At the r2SCAN+D3(BJ) level, Ge1 Hf2 S4 Se2 (space group Cm, No. 8) (-1% uniaxial strain parallel to [010]) (remark: doubtful: two programs disagree under rVV10) shows a maximum distance from S to its first-shell neighbors of 2.559 Å.
According to WC, HfTiMnRu (space group P4mm) has a net spin moment of 0.13 μ_B/atom.
According to r2SCAN meta-GGA, CsTlHgS2 (space group P2/c) has an electron band mass of 0.42 mₑ.
According to r2SCAN meta-GGA, TiCu2 (space group P6/mmm) has a lattice parameter a of 4.220 Å, a lattice constant c of 2.525 Å, a calculated density of 7.461 g/cm^3, a mean nearest-neighbour distance of 2.466 Å and a closest interatomic contact involving copper of 2.436 Å.
At the DFT (PBEsol) level, Lu1 O4 Sb1 (space group P2/c, No. 13) shows a calculated direct band gap of 2.449 eV.
According to DFT (PBEsol), Cs2AlVTe4 (space group C2) has a net spin moment of 0.25 μ_B/atom.
According to r2SCAN meta-GGA, As1 F5 K2 (space group I4mm, No. 107) (remark: doubtful) has a directionally averaged hole effective mass (harmonic mean) of 5.764 mₑ.
At the rev-vdW-DF2 level, Al4 As2 In1 Sb3 (space group Cm, No. 8) shows an electron band mass of 0.07 mₑ.
According to TPSS, Ir1 Ni4 Pt1 Ru2 Si4 (space group I4mm, No. 107) has an average DOS within approximately ±0.4 eV of the Fermi level of 0.795 states/eV per atom, a spin polarization near EF of -8.08 % and a largest on-site spin moment of 0.504 Bohr magnetons.
According to DFT-LDA, L12 Pt₃In (space group Pm3̄m, No. 221) has an average DOS within approximately ±0.2 eV of the Fermi level of 0.741 states/eV per atom and an average Fermi velocity of 4.038 10⁵ m/s.
According to r2SCAN50, In3AlP3Sb (space group Pmm2) (+2% biaxial strain in the (100) plane) has a V/N of 26.4 Å3/atom.
At the PET-OMat-S (machine-learned potential) level, wurtzite InN (space group P63mc) (+1.5% shear strain between [1-100] and [0001]) shows a strain energy of 0.599 meV atom⁻¹ and a shear stress τ of 0.781 GPa.